DFT results

At the r2SCAN on HSE06 geometries level, the Li–Mg complex (Li_i–Mg_Hf) in m-HfO2 (charge 0, spin 1/2, about C1 symmetry) (remark: this charge is never the stable one) shows a net spin magnetization summed over all Hf sites of -0.03 electrons, a net spin magnetization summed over all Li sites of 0.00 electrons, a net spin magnetization summed over all Mg sites of 0.00 electrons and a net spin magnetization summed over all O sites of 1.04 electrons.

At the r2SCAN on HSE06 geometries level, the vacancy–W complex (Vac_O–W_Hf) in ordered Hf0.5Zr0.5O2 [Pc] (polar orthorhombic phase, Hf and Zr in alternate (001) planes, charge +1, spin 1/2, on the O site with 2 Hf and 2 Zr at a mean 2.19 Å, about C1 symmetry) shows a net spin magnetization summed over all Hf sites of 0.01 electrons, a net spin magnetization summed over all O sites of 0.19 electrons, a net spin magnetization summed over all W sites of 0.78 electrons and a net spin magnetization summed over all Zr sites of 0.01 electrons.